DFT results

CrSeI [Pmmn] by r2SCAN+rVV10+SOC => net moment 1.00 μB per atom